r²SCAN+rVV10 predicts that a-As46Se33Ge21 (remark: a learned potential made the glass; this method failed its lab check; its conductivities tend to be low) has a thermal conductivity at 300 K from Allen-Feldman theory of 0.157 W/m-K and a Dth at 300 K of 0.110 mm²/s.
r²SCAN+rVV10 gives a-SnO2-GeO2-ZnO (molar ratio 50:30:20) (remark: a learned potential made the glass) a Born effective charge averaged over Ge atoms of 3.58 e, a Born effective charge averaged over O atoms of -1.98 e, a Born effective charge averaged over Sn atoms of 4.05 e and a Born effective charge averaged over Zn atoms of 2.27 e.
HSE06 gives a Ga dopant on an Al site in a-Al42.86N14.29O42.86 (arithmetic mean over sites) (remark: this method missed its lab check in oxides; a learned potential made the glass) a vertical charge transition level above the VBM, charge -1 to 0 of 2.33 eV, an unrelaxed charge transition level, energy below E_CBM, -1 → 0 in the -1 geometry of 2.25 eV, a vertical charge transition level above the VBM, charge -2 to -1 of 1.12 eV and an unrelaxed charge transition level, energy below E_CBM, -2 → -1 in the -2 geometry of 3.43 eV.
r²SCAN gives a-Ta2O5-HfO2 (molar ratio 77:23) (remark: a learned potential made the glass) an εs of 19.162.
r²SCAN+rVV10 gives amorphous Ti88Al12 oxide (remark: a learned potential made the glass) a high-frequency dielectric constant of 5.30 and an ε(0) of 28.7.
r²SCAN+rVV10 gives a-S50Sb29Ge21 (remark: a learned potential made the glass) a harmonic phonon specific heat at 500 K of 0.363 J/(g K) and a harmonic phonon specific heat at 600 K of 0.367 J/(g K).
HSE06 predicts that a-Te26.3Sb23Se20.7Si18Ge12 (remark: a learned potential made the glass) has a computed bandgap energy with band tails omitted of 1.501 eV.
r²SCAN+rVV10 predicts that a-SiO2-Al2O3-HfO2 (molar ratio 58.5:17:24.6) (remark: a learned potential made the glass) has a harmonic phonon specific heat at 500 K of 0.655 J/(g K) and a harmonic phonon specific heat at 600 K of 0.692 J/(g K).
r²SCAN+rVV10 predicts that a-Te68Sb23Sn9 (remark: a learned potential made the glass) has a dens. of 5.91 g/cm³.
r²SCAN+rVV10 gives amorphous Al50Ba24Hf18La8 oxynitride with 22% N (remark: a learned potential made the glass; this method failed its lab check; its conductivities tend to be low) an Allen-Feldman thermal conductivity at 100 K of 0.312 W/m-K, an Allen-Feldman thermal conductivity at 150 K of 0.424 W/m-K, an Allen-Feldman thermal conductivity at 200 K of 0.508 W/m-K, an Allen-Feldman thermal conductivity at 250 K of 0.569 W/m-K, an Allen-Feldman thermal conductivity at 400 K of 0.672 W/m-K and an Allen-Feldman thermal conductivity at 500 K of 0.705 W/m-K.
r²SCAN gives N in an interstitial position in a-In40O60 (arithmetic mean over sites, Fermi level at EV, with respect to molecular N2) (remark: the same calculation in HSE06 failed its lab check; a learned potential made the glass) a ΔEf (charge state +1) of 1.81 eV, a ΔEf (charge state 0) of 3.43 eV, a ΔEf (charge state -1) of 5.27 eV, a ΔEf (charge state -2) of 7.17 eV and a ΔEf (charge state -3) of 8.83 eV.
r²SCAN+rVV10 gives a-Te32Ge31Se30Sb7 (remark: a learned potential made the glass) a harmonic phonon specific heat at 500 K of 0.257 J/(g K) and a harmonic phonon specific heat at 600 K of 0.258 J/(g K).
HSE06 predicts that interstitial Ni in amorphous HfSiO4 (mean over sites) (remark: this method failed its lab check; a learned potential made the glass; only 2 of 6 sites gave a value) has an effective U for charge state +2 of 3.06 eV.
r²SCAN+rVV10 gives amorphous Si21Ge15Te56Se8 (remark: a learned potential made the glass) a dens. of 4.67 g/cm³.
r²SCAN with HSE06's shift gives a-La2O3-Nb2O5-Ta2O5 (molar ratio 50:25:25) (remark: a learned potential made the glass) a computed E_Tauc of 4.845 eV and a n at 633 nm of 2.080.
r²SCAN+rVV10 gives a-Si0.76La0.24O1.41N0.31 (remark: a learned potential made the glass; this method failed its lab check; its conductivities tend to be low) an Allen-Feldman thermal conductivity at 600 K of 0.891 W/m-K.
r²SCAN predicts that a-SiO2-B2O3-Li2O-P2O5 (molar ratio 74.2:17:5:3.8) (remark: a learned potential made the glass) has an εs of 4.199.
r²SCAN+rVV10 predicts that a-HfO2-La2O3-SiO2 (molar ratio 83.9:7.5:8.6) (remark: a learned potential made the glass) has a high-frequency dielectric constant of 4.09 and an ε(0) of 19.8.
r²SCAN+rVV10 predicts that amorphous Si62B28Al10 oxynitride with 62% N (remark: a learned potential made the glass) has a Born effective charge averaged over Al atoms of 2.71 e, a Born effective charge averaged over B atoms of 2.10 e, a Born effective charge averaged over N atoms of -2.23 e, a Born effective charge averaged over O atoms of -1.90 e and a Born effective charge averaged over Si atoms of 3.28 e.
r²SCAN+rVV10 gives a-Ge36Se36Te28 (remark: a learned potential made the glass; its conductivities tend to be high) a Cahill–Pohl κ_min at 300 K of 0.28 W/m-K, a glass-limit thermal conductivity from Cahill's formula for T ≫ ΘD of 0.29 W/m-K, a longitudinal acoustic (LA) sound velocity vLA of 2.42 km/s and a shear wave velocity of 1.35 km/s.
r²SCAN+rVV10 predicts that amorphous Ta63Al24La13 oxide (remark: a learned potential made the glass) has a high-frequency dielectric constant of 3.81 and an ε(0) of 17.1.
r²SCAN predicts that an Ir dopant on a Si site in a-O66.67Si33.33 (site-mean value, Fermi energy at the valence band edge, chemical potentials set by face-centered cubic iridium and by elemental silicon) (remark: the same calculation in HSE06 failed its lab check; a learned potential made the glass) has a ΔEf (charge state +1) of 8.33 eV, a ΔEf (charge state 0) of 9.47 eV, a ΔEf (charge state -1) of 13.09 eV and a ΔEf (charge state -2) of 18.49 eV.
r²SCAN predicts that amorphous Co42Fe39B10P9 alloy (remark: a learned potential made the glass; this method failed its lab check) has a κL(300 K) of 0.87 W/m-K.
r²SCAN+rVV10 predicts that a-Si0.95Al0.05O0.91N0.71 (remark: a learned potential made the glass; this method failed its lab check; its conductivities tend to be low) has an Allen-Feldman thermal conductivity at 100 K of 0.438 W/m-K, an Allen-Feldman thermal conductivity at 150 K of 0.672 W/m-K, an Allen-Feldman thermal conductivity at 200 K of 0.847 W/m-K, an Allen-Feldman thermal conductivity at 250 K of 0.978 W/m-K, an Allen-Feldman thermal conductivity at 400 K of 1.22 W/m-K and an Allen-Feldman thermal conductivity at 500 K of 1.30 W/m-K.